Simulation summary

Compound; Space group; Case; Theory; Result
Zr5Sn3C; P63/mcm; (0001) surface; GGA-PBEsol; surface energy γ 1.8 J m⁻²
Mn2Pt5Zn; Pbam; -; r²SCAN; atomic volume 15 Å3/atom
(111) Pd5Te surface; C2/m, #12; -; r²SCAN; electron work function 4.8 eV
CoSb2-type IrN2; -; silicon at an interstitial site (Si_i); the study of a defect (r2SCAN, against HSE06's band edges); "ΔEf of the defect at midgap under optimal growth conditions for its formation 8.97 eV; midgap interstitial formation energy E_form relative to the elemental phase 5.97 eV"
Na2GeTeO6; P-31c, #163; -; HSE06; calculated band gap 4.9 eV
(100) CaRhBi surface; Pnma, #62; -; r2SCAN+rVV10; electron work function 4.1 eV
CuHgInTe3; C2221; -; the study of doping limits (r2SCAN+rVV10, against HSE06's band edges); "VBM-referenced Fermi energy at the hole-doping limit -0.04 eV; n-type doping limit below the conduction band minimum 0.20 eV"
double perovskite Ba2MnMoO6; -; -; HSE06; calculated band gap 2.5 eV
cotunnite HfO2; -; niobium substituting for hafnium (Nb_Hf); the study of a defect in HSE06 (with r2SCAN's lattice and size correction); "HSE06 defect acceptor level above the VBM 4.05 eV; HSE06 depth of the defect's deepest level from the nearer band edge 1.45 eV; dopant donor level below the CBM (HSE06) 1.45 eV"
Ca2MgO3; P-3m1; -; HSE06; "calculated smallest valence-to-conduction band separation at the same k-point 6.01 eV; mass per unit volume 3.44 g/cc; ΔE vs. competing phases 83 meV per atom"
Ca6PbO8; Fm-3m; -; r²SCAN; bulk elastic modulus 102 GPa
Ac5Rh2O12; C2/m, #12; -; r²SCAN; "mass per unit volume 8.05 g/cc; ΔE vs. competing phases -16 meV per atom; atomization energy per atom 6.02 eV/atom"